We ran SCAN on calcium hydride iodide (space group P6$_{3}$/mmc) and found that its E$_{form}$ is -1.3 eV per atom.
We ran PBEsol on Mg$_{2}$CdZn$_{3}$O$_{6}$ (space group Cm) (-0.5% biaxial strain parallel to (001)) and found that its strain-induced change in total energy is 0.272 meV atom⁻¹ and its average in-plane stress (tensile positive) is -0.490 GPa.
When a freestanding sheet of indium(I) iodide is calculated with PBE, the electron affinity (EA) is 2.7 eV.
When PdGeO$_{2}$ (space group R-3m) (+2.4% biaxial strain parallel to (0001)) is calculated with PBEsol, the strain perpendicular to the (0001) plane is -1.802 %.
We ran PBE on Zr10Al3Sb3 (space group P-62m) and found that its atomic volume is 22 Å3/atom.
When MnFeCo3Ni3 (space group P4mm) (+0.75% biaxial strain in the (001) plane) is calculated with MEAM (force field), the strain-induced change in total energy is 0.977 meV atom⁻¹ and the average in-plane stress (tensile positive) is 1.830 GPa.
When SnGe$_{3}$Si$_{8}$ (space group P3m1) (uniaxially strained by +2% along [0001]) is calculated with GFN1-xTB (tight binding), the atomic volume is 24 Å3/atom.
When TaCo$_{2}$Al (space group P4/mmm) is calculated with PBE, the near-Fermi-level density of states (DOS, window half-width ≈ 0.2 eV) is 0.740 states/eV per atom, the ⟨v$_{F}$⟩ is 3.621 10⁵ m/s, the VRH shear modulus G is 90.22 GPa, the Young's modulus E in the Hill approximation is 235.3 GPa, the second-order elastic constant C$_{11}$ is 303.5 GPa and the second-order elastic constant C$_{12}$ is 148.1 GPa.